Computed values

ordered In$_{0.75}$Ga$_{0.25}$P (Cm), biaxial ε$_{∥}$ = +1.5%, (001) plane
functional: DFT (r2SCAN)
mean electron mass: 0.08 m_e

paraelectric NbLiO$_{3}$ (R$\bar{3}$c), under 4 GPa
functional: GLLB-SC
remark: doubtful
mean electron mass: 0.79 m_e